First-principles data

We ran HSE06 on r²SCAN geometries on an O atom (bonded to 3 In at 2.03 to 2.10 Å) in low-density non-crystalline InGaZnO$_4$ (mass density 5.53 g/cm³) (defect-free, quenched sample 4) (remark: such values missed their lab check; a learned potential made the glass) and found that its quadrupole coupling C_Q of ¹⁷O is 3.95 MHz.